{"formula": "orthorhombic Sr4TiCoO8", "sg": "Cmmm, no. 65", "xc": "DFT (r2SCAN)", "remark": "doubtful: the run may have ended in a false, metastable or unconverged electronic or spin state", "spin polarization P close to the Fermi level [%]": -88.73, "maximum spin magnetic moment on a single atom [μ_B]": 0.709}